| Compound | Case | Functional | Remark | Adsorption energy for molecular (undissociated) adsorption, negative if favorable [eV] |
|---|---|---|---|---|
| amorphous HfO<sub>2</sub> with 6.7 OH per 100 Å² of surface | tetrakis(ethylmethylamido)hafnium adsorbed on a full inhibitor layer of ethanol (bound by EtOH + OH* → C2H5O* + H2O; 5.9 per nm²), less one molecule per cell,, supercell area of 1.19 nm² | rev-vdW-DF2//r2SCAN+rVV10 | not checked against measurements; crowded by its periodic images; one patch of a glass that a learned potential made | -0.85 |